a (100)-oriented HfVO₄ surface (C2/m, No. 12) (12.1-Å-thick slab) was studied in HSE06, where its electron affinity equals 3.47 eV.
a (112̄0)-oriented Mg₄CdTe₅ surface (R3m, No. 160) (4.6-Å-thick slab) was studied in vdW-DF-C09, where its electron affinity equals 2.95 eV.
a (100)-oriented B₃N₂P surface (I4̄m2, No. 119) (6.9-Å-thick slab) was studied in TASK, where its electron affinity equals 3.85 eV.
Within PBEsol+D3, the (101) surface of SrGaAlSe4 (P4/nbm) (4.8 Å film) is found to have an electron affinity of 3.02 eV.
Within PBEsol, a (100)-oriented Rb₂AuCuTe₂ surface (C2/m, No. 12) (8.0-Å-thick slab) is found to have an electron affinity of 2.23 eV.
The (110) surface of zinc-blende InP (F-43m) (14.5 Å film) was studied in PBEsol, where its electron affinity equals 4.18 eV. Experiment gives it an electron affinity of 4.38 eV (single crystal, (110) face, photoelectric threshold minus gap).
The (010) surface of MgCd3HgTe5 (Cm) (4.6 Å film) was studied in PBEsol, where its electron affinity equals 3.45 eV.
a (010)-oriented Y₃Sc₂InN₆ surface (Cmmm, No. 65) (7.1-Å-thick slab) was studied in HSE06, where its electron affinity equals 1.68 eV.
a (112̄0)-oriented BaAgP surface (P6₃/mmc, No. 194) (11.1-Å-thick slab) was studied in r2SCAN+SOC, where its electron affinity equals 2.90 eV.
Within HSE06, a (112̄0)-oriented MgPb₄S₂Se₃ surface (R3m, No. 160) (4.2-Å-thick slab) (remark: doubtful: the cells may differ in a second way, such as a distortion that only some of them made, so their differences needn't come from the stated change) is found to have an electron affinity of 2.76 eV.
Within WC, a (112̄0)-oriented La₂ZnPtO₆ surface (R3̄, No. 148) (8.5-Å-thick slab) is found to have an electron affinity of 4.58 eV.
Within r2SCAN, the (100) surface of TeSe5 (C2) (21.1 Å film) is found to have an electron affinity of 5.06 eV.
a (110)-oriented rubidium fluosilicate surface (Fm3̄m, No. 225) (8.9-Å-thick slab) was studied in PBEsol, where its electron affinity equals 1.46 eV.
a (010)-oriented Pb₄SnS₅ surface (C2/m, No. 12) (8.3-Å-thick slab) was studied in PBEsol, where its electron affinity equals 3.42 eV.
Within HSE06, the (0001) surface of trigonal Na3InCl6 (P-31c) (12.4 Å film) is found to have an electron affinity of 3.87 eV.
a (010)-oriented Tl₂HgSe₂ surface (Pbam, No. 55) (17.1-Å-thick slab) was studied in PBEsol, where its electron affinity equals 4.67 eV.
Within LDA, a two-dimensional structure of stibnite (antimony(III) sulfide) (2 layers thick) is found to have an electron affinity of 4.38 eV.
A two-dimensional structure of indium sulphide (Cm, No. 8) (2 layers thick) was studied in rVV10 (remark: doubtful), where its electron affinity equals 5.39 eV.
Within LDA, a (100)-oriented Cs₂MoOBr₅ surface (I4mm, No. 107) (3.7-Å-thick slab) is found to have an electron affinity of 4.68 eV.
Within HISS, a (100)-oriented BaPdO₃ surface (C2/m, No. 12) (19.5-Å-thick slab) is found to have an electron affinity of 1.65 eV.
A sheet of BiIn3Te6 (P21/m) (1 layer) was studied in r2SCAN, where its electron affinity equals 4.25 eV.
Within WC, a (100)-oriented LiAgSO₄ surface (I4̄, No. 82) (5.1-Å-thick slab) is found to have an electron affinity of 3.49 eV.
Within PBEsol, a (010)-oriented PbCd₂SeTe₂ surface (Cm, No. 8) (6.8-Å-thick slab) is found to have an electron affinity of 3.79 eV.
a (010)-oriented Ga₂Al₃P₄As surface (Imm2, No. 44) (3.9-Å-thick slab) was studied in r2SCAN, where its electron affinity equals 3.62 eV.
Within HSE06, the (110) surface of BeGeAs2 (I-42d) (7.6 Å film) is found to have an electron affinity of 4.55 eV.
a (110)-oriented silver metaborate surface (I4̄2d, No. 122) (8.2-Å-thick slab) was studied in PBEsol, where its electron affinity equals 4.39 eV.
Within HSE06, a (112̄0)-oriented RbGeSbBr₆ surface (P312, No. 149) (3.6-Å-thick slab) is found to have an electron affinity of 3.53 eV.
Within MS1, a two-dimensional structure of InCrS₃ (Cmc2₁, No. 36) (1 monolayer) is found to have an electron affinity of 4.59 eV.
A two-dimensional structure of MoSTe (Imm2, No. 44) (2 layers thick) was studied in r2SCAN+rVV10, where its electron affinity equals 4.08 eV.
Within PBEsol, a (100)-oriented In₄AlP₃Sb₂ surface (I4̄m2, No. 119) (4.3-Å-thick slab) is found to have an electron affinity of 3.88 eV.
Within r2SCAN, a neutral Te-on-Se antisite (Te(Se)) in a sheet of Sb₂SeTe₂ (cell size N_atoms = 20) (remark: doubtful) is found to have an electron affinity of 4.46 eV.
a (112̄0)-oriented CaAuSb surface (P6₃mc, No. 186) (9.3-Å-thick slab) was studied in AM05, where its electron affinity equals 3.16 eV.